DFT results

formula & case & theory & remark & change in zero-point vibrational energy (ZPVE) upon sublimation [kJ/mol] \\
\hline
sublimation 1/2 Al2(dmae)2(Me)4(s) → AlC6H16NO(g) & molecular crystal, space group Pccn, 4 formula units per primitive cell, hypothetical packing copied from the In analogue & rev-vdW-DF2 & this method missed its lab check on differences between like compounds & -5.7 \\
sublimation Cu2(C9H19N2O)2(s) → Cu2(C9H19N2O)2(g) (C9H19N2O has SMILES CCOC(=NC(C)C)[N-]C(C)C) & crystalline molecular solid, P21/c symmetry, primitive-cell Z = 2 & rev-vdW-DF2 & this method missed its lab check on differences between like compounds & -5.0 \\